| compound | symmetry | theory | remark | highest-frequency Γ mode without LO–TO splitting [cm-1] |
|---|---|---|---|---|
| titanite-type CaAlTaO5 | - | r2SCAN | without LO-TO splitting | 945 |
| KNaAl2Te4 | I422 | r2SCAN | without LO-TO splitting | 343 |